Computed values

We ran DFT-r2SCAN on rhombohedral Co3IrGeSi3 (R3, #146) and found that its theoretical bandgap energy is 0.00 eV. We ran DFT-HSE06 on Cu2CrInO4 (C2/m) (remark: not the ground state) and found that its theoretical bandgap energy is 2.20 eV. When tetragonal AuRb3I2 (I4/mmm, #139) is calculated with HISS+SOC, the theoretical bandgap energy is 3.49 eV. We ran DFT-HSE06 on orthorhombic AlNiTa (Imma, #74) (on the lattice of TaAgAl) and found that its theoretical bandgap energy is 0.00 eV. We ran GW (G0W0 from HSE06) on Mg2Hg2Se3Te (P3m1) (+1% biaxial strain in the (0001) plane) and found that its theoretical bandgap energy is 1.03 eV. When SrMgO2 (P3121) (on the lattice of BaMgO2) is calculated with DSH, the theoretical bandgap energy is 6.08 eV. When monoclinic B4N3P (Pm, #6) is calculated with r²SCAN0, the theoretical bandgap energy is 2.62 eV. When monoclinic ZnCd3Mg2O6 (C2, #5) is calculated with PBEsol0, the theoretical bandgap energy is 3.13 eV.